antipolar o-ZrO2 (Pbca) with 12.5% Cr cation substitution compensated by 3.12% vacancies on the O sublattice, stress-free, Zr28Cr4O62 SQS supercell, one configuration; r2SCAN+rVV10; mean Cr charge state from Bader partitioning, positive for electron loss: 1.87 e; mean Zr charge state from Bader partitioning, positive for electron loss: 2.68 e; mean O charge state from Bader partitioning, positive for electron loss: -1.33 e
tetragonal P42/nmc ZrO2 with Cr substituting 6.25% of the cation sites and charge-compensating vacancies on 1.56% of the O sites, stress-free, Zr30Cr2O63 SQS supercell, one configuration; r2SCAN+rVV10; mean Cr charge state from Bader partitioning, positive for electron loss: 1.87 e; mean Zr charge state from Bader partitioning, positive for electron loss: 2.69 e; mean O charge state from Bader partitioning, positive for electron loss: -1.34 e